DFT results

Q: What does r2SCAN+SOC give for mobile electrons in KAsOF4 (P2_1/c)?
A: The Seebeck coefficient (1e+18 cm⁻³ doping, 900 K) is -611 μV K⁻¹, the Seebeck coefficient (1e+19 cm⁻³ doping, 900 K) is -414 μV K⁻¹, the Seebeck coefficient (1e+20 cm⁻³ doping, 900 K) is -221 μV K⁻¹ and the Seebeck coefficient (1e+21 cm⁻³ doping, 900 K) is -66 μV K⁻¹.

Task: estimate the r2SCAN+SOC result for holes in SrLaScO4 (Cmc2_1).
Answer: Seebeck coefficient (1e+18 cm⁻³ doping, 900 K) 807 μV K⁻¹, Seebeck coefficient (1e+19 cm⁻³ doping, 900 K) 609 μV K⁻¹, Seebeck coefficient (1e+20 cm⁻³ doping, 900 K) 411 μV K⁻¹ and Seebeck coefficient (1e+21 cm⁻³ doping, 900 K) 222 μV K⁻¹